Simulation summary

Calculations on Zn on the Al site (Zn$_{Al}$) in Y$_{2}$CoAl in P4/mmm (1 in 8) with PBEsol (remark: doubtful) yield a net μ$_{spin}$ per cell of 4.474 Bohr magnetons. Calculations on Nb on the Zr site (Nb$_{Zr}$) in Zr$_{4}$AuAs in P4/mcc (1 in 16) with GAM yield a density of states within about 0.4 eV of the Fermi energy of 0.823 states/eV per atom.